DFT results

crystal & space group & system & theory & remark & surface formation energy [J m⁻²] \\
\hline
VPbKO$_{4}$ & Pnma, #62 & (001)-oriented surface & DFT (r2SCAN) & - & 0.34 \\
Mg2Ag6Ga3 & P-1 & (100) surface & DFT (r2SCAN) & - & 0.88 \\
BaC$_{2}$O$_{2}$N$_{4}$·3H$_{2}$O & Pnma, #62 & (011)-oriented surface & r²SCAN+rVV10 & perhaps lowered by a distortion & 0.28 \\
Sm3InC & Pm-3m & (110) surface & DFT (r2SCAN) & - & 1.14 \\
NiIr14 & P42/mnm & (001) surface, no spin & DFT (r2SCAN) & perhaps lowered by a distortion & 1.66 \\
XA-type CoFe$_{2}$Si & - & (331)-oriented surface & DFT (r2SCAN) & - & 2.46 \\
Al$_{8}$In$_{3}$LaSb$_{12}$ & P1, #1 & (1-32)-oriented surface & DFT (r2SCAN) & - & 0.56 \\
FeMn$_{5}$ & Cmmm, #65 & (131)-oriented surface & DFT (r2SCAN) & - & 1.86 \\
Cu$_{2}$MgGe$_{2}$ & I4/mmm, #139 & (112)-oriented surface & DFT (r2SCAN) & - & 0.81 \\
Rb2MgBr4 & I4/mmm & (110) surface & r²SCAN+rVV10 & - & 0.26 \\
Ti$_{8}$RhLa$_{7}$Sb$_{8}$O$_{48}$ & P312, #149 & (10-10)-oriented surface & DFT (r2SCAN) & may be polar & 1.51 \\
Sc2BiSe & P63/mmc & (10-11) surface & r²SCAN+rVV10 & - & 0.98 \\
LaYO$_{4}$ & Cm, #8 & (11-1)-oriented surface & DFT (r2SCAN) & - & 0.77 \\
TaGe & P2$_{1}$3, #198 & (221)-oriented surface & DFT-PBEsol & - & 2.26 \\
Ni5InAl4 & P4/mmm & (105) surface, no spin & DFT (r2SCAN) & - & 1.58 \\
Ga$_{2}$Zn$_{3}$CdAg$_{2}$S$_{8}$ & P1, #1 & (01-1)-oriented surface & DFT (r2SCAN) & - & 0.37 \\
Co2ZrAl & Fm-3m & (221) surface & DFT (r2SCAN) & - & 2.49 \\
Sc$_{2}$SiAs & Cmcm, #63 & (111)-oriented surface & DFT (r2SCAN) & - & 0.95 \\
FeMn$_{3}$ & P1, #1 & (11-1)-oriented surface & DFT (r2SCAN) & - & 1.85 \\
Hg$_{27}$PS$_{26}$ & F-43m, #216 & (311)-oriented surface & DFT (r2SCAN) & - & 0.38 \\
ScB12 & Fm-3m & (331) surface & DFT-PBEsol & - & 2.81 \\
WNbTa & Fmm2, #42 & (001)-oriented surface & DFT (r2SCAN) & - & 2.49 \\
BaAlF5 & P212121 & (100) surface & DFT (r2SCAN) & - & 0.55 \\
Ca6Pt5 & C2/m & (201) surface & DFT (r2SCAN) & - & 0.69 \\